Compound, Space group, System, Functional, Remark, Result
fivefold-coordinated site on the α-AlF₃ (011̄2) surface, -, "reaction Al* + 3 F* + Hdmae(g) → Al vacancy + AlF2(dmae)(g) + HF(g) (dmae = 2-dimethylaminoethoxide) at a top Al atom (originally bonded to 5 F), 1.92 nm² surface cell", RPBE//r2SCAN+rVV10, r2SCAN+rVV10 missed its lab check on which materials etch, overall reaction energy per atom removed 2.72 eV
monoclinic HfO2, P21/c, "Nb on Hf's site next to interstitial F, charge +1, spin 1/2, about C1 symmetry, nucleus: O with 1 F at 2.09 Å, 3 Hf at 2.18 to 2.23 Å and 1 O at 2.23 Å, with the most spin", r2SCAN on HSE06 geometries, -, electric quadrupole interaction constant eQV_zz/h of O-17 -10.5 MHz; Voronoi spin population of the atom 0.674 electrons
amorphous indium gallium zinc oxide with an atomic ratio of In:Ga:Zn = 3:1:1, -, "In atom (bonded to 5 O; to 6 O without the defect; 3.01 Å from the defect) at an O vacancy with one H 3.9 Å away (charge +1; as H on metal; the missing O was bonded to 1 In and 3 Zn; the metals nearest to the vacant site are Zn at 2.0 Å, Zn at 2.1 Å, Zn at 2.4 Å, In at 2.5 Å and In at 3.0 Å)", LAK on r2SCAN geometries, "such values missed their lab check, which had only other elements; a learned potential made the glass; the sign means little, as η is near 1", ¹¹⁵In quadrupolar coupling constant C_Q -232 MHz
BCl₃ on the pristine TiO₂-terminated (001) surface of tetragonal SrTiO₃, -, associative (non-dissociative) adsorption at 0.83 nm⁻², r2SCAN+rVV10, the real surface's reconstruction is left out, deformation energy of the substrate 1.31 eV; E_def(adsorbate) 2.45 eV; interaction energy of the deformed adsorbate and surface -6.34 eV; nonlocal correlation contribution to the adsorption energy (dispersion) -0.41 eV; zero-point energy change upon adsorption (ΔZPE) 0.03 eV; harmonic wavenumber of the highest-frequency adsorbate mode 1095 cm⁻¹